[HSE03] MgMnNi4Au2N2 [I4/mmm], (100)-plane biaxial strain: -3%, cell clamped out of plane (remark: not the ground state): magnetic moment = 0.55 μB/atom